First-principles data

HSE06 hybrid DFT predicts that Mn on Ge's site in diamond-cubic Ge [Fd-3m] (at the measured lattice, charge -2, spin 5/2, about Td symmetry, nucleus: Ge with 3 Ge at 2.43 to 2.44 Å and 1 Mn at 2.46 Å, 2.46 Å from the atom with the most spin, mean of 4 alike) (remark: the isotropic part lacks core polarization) has a ⁷³Ge Fermi contact hyperfine interaction of 4.22 MHz and a ⁷³Ge dipolar hyperfine constant T (A∥ = a<sub>iso</sub> + 2T) of 0.25 MHz.

PBEsol on HSE06 geometries predicts that Zn incorporated on the Ge sublattice in rutile GeO<sub>2</sub> [P4<sub>2</sub>/mnm] (charge -1, spin 1/2, about D2h symmetry, nucleus: Ge with 6 O at 1.84 to 1.93 Å, 2.87 Å from the atom with the most spin, mean of 2 alike) (remark: not a gapped ground state in this method; the isotropic part lacks core polarization) has a ⁷³Ge Fermi contact hyperfine interaction of 6.78 MHz and a ⁷³Ge dipolar hyperfine constant T (A∥ = a<sub>iso</sub> + 2T) of -0.17 MHz.